Computed values

NiCu5 (space group R-3m) by MACE-MPA-0 (machine-learned potential) -> energy of formation 0.42 eV per atom
trigonal Cd₂HgTe₄Zn (space group P3m1, No. 156), P3m1 configuration, 30% heteroatomic pairs by LAK (remark: doubtful: it includes the strain energy of another functional's geometry) -> energy of formation -0.43 eV per atom
trigonal AuCoCu (space group P3m1, No. 156) by DFT-r2SCAN (remark: doubtful: it includes the strain energy of another functional's geometry) -> energy of formation 0.21 eV per atom
orthorhombic AgScSe₂ (space group P2₁2₁2₁, No. 19) by DFT-PBEsol -> energy of formation -1.08 eV per atom
cubic Mn₄Re₁₂Ru₁₂Ti (space group I4̄3m, No. 217) by DFT-PBE -> energy of formation -0.02 eV per atom
trigonal BSi₂Ta (space group P3m1, No. 156) by DFT-r2SCAN -> energy of formation 0.10 eV per atom
rutile stannic oxide by DFT-PBE -> energy of formation -1.57 eV per atom [observed: formation enthalpy = -577.6 kJ/mol, or -1.995 eV/atom (298 K)]
trigonal AlAsLaP (space group P3m1, No. 156) by MACE-MPA-0 (machine-learned potential) -> energy of formation -0.56 eV per atom
monoclinic Pb₁₀S₉Se (space group C2/m, No. 12) by r²SCAN+rVV10 (remark: doubtful: it includes the strain energy of another functional's geometry) -> energy of formation -0.74 eV per atom
hexagonal In₂SeTe (space group P6₃mc, No. 186) by DFT (LDA) -> energy of formation -0.36 eV per atom
trigonal In₄SSeTe₂ (space group P3m1, No. 156) by PBE+D3(BJ) -> energy of formation -0.38 eV per atom
rhombohedral Cd₅SSe₂Te₂ (space group R3m, No. 160) by revPBE -> energy of formation -0.52 eV per atom